DFT results

Formula  Symmetry  Method  Result
PbAuCs3Ge3  Pmn2_1  r2SCAN+rVV10  net magnetic moment 0.0 μB per atom
LiH5TeO6  P1  r2SCAN+rVV10  theoretical least direct gap 3.81 eV
Tc4MoN3  P-6m2  r2SCAN meta-GGA  net magnetic moment 0.0 μB per atom
LiCaSb  Pnma  DFT (PBE)  density 3.78 g/cm³; energy above competing phases -110 meV/atom; cohesive energy 3.02 eV/atom